We ran r2SCAN+rVV10 on a surface In atom (bonded to 4 O, and to F of the adsorbate; 1.2 Å below the adsorbate-free surface's top heavy atom) beside reacted ClF3 (split into ClF2 (on In and O) and F (on Zn)) on bare amorphous InGaZnO4 (coverage 0.86 per nm²) (remark: one small patch, and a learned potential made the glass; other products may be lower) and found that its d_min(In–O) is 1.96 angstrom, its max. In-O bond distance is 2.34 angstrom and its In(surface)-F(adsorbate) bond distance is 2.16 angstrom.
When a surface In atom (bonded to 4 O, and to Cl of the adsorbate; 0.8 Å below the adsorbate-free surface's top heavy atom) beside the adsorbed product of the step HfCl4 → HfCl3* + Cl* on clean In2O3(111) (bixbyite, space group Ia-3) (coverage 0.56 per nm²) is calculated with r2SCAN+rVV10 (remark: the product may have lower forms), the d_min(In–O) is 2.10 angstrom, the max. In-O bond distance is 2.17 angstrom and the In(surface)-Cl(adsorbate) bond distance is 2.57 angstrom.